DFT results

formula & system & method & remark & result \\
\hline
low-density amorphous structure of InGaZnO4 at 4.75 grams per cubic centimetre & 96 O atoms, defect-free, melt-quenched sample 3 & r²SCAN & not checked against measurements; a learned potential made the glass & one-sigma scatter of initial-state 1s BE shifts among O atoms 0.34 eV; most negative deviation of the initial-state oxygen 1s binding energy from its mean -0.76 eV; most positive initial-state O 1s chemical shift from the average binding energy of these oxygen atoms 0.85 eV \\
non-crystalline In-Zn oxide of metal composition In:Zn = 1:3 & 81 O atoms, defect-free, melt-quenched sample 3 & r²SCAN & not checked against measurements; a learned potential made the glass & one-sigma scatter of initial-state 1s BE shifts among O atoms 0.30 eV; most negative deviation of the initial-state oxygen 1s binding energy from its mean -0.69 eV; most positive initial-state O 1s chemical shift from the average binding energy of these oxygen atoms 0.59 eV \\
Ti3AlC(001)/m-HfO2(001)/Ti3AlC(001) stack & mean line of the regular O atoms 3 to 5.5 Å from the metal in the monoclinic HfO2(001) in a stack & PBEsol on r2SCAN geometries & one small model of the interface & RMS deviation of per-atom initial-state O 1s shifts from their mean 0.21 eV \\
HfO2/SiO2/Si0.75Ge0.25(001) (channel strained to Si) & mean line of the regular O atoms inside the amorphous SiO2 on the channel's upper face in a stack & PBEsol on HSE06 geometries & one small model of the interface; the alloy is an ordered stand-in & RMS deviation of per-atom initial-state O 1s shifts from their mean 0.16 eV \\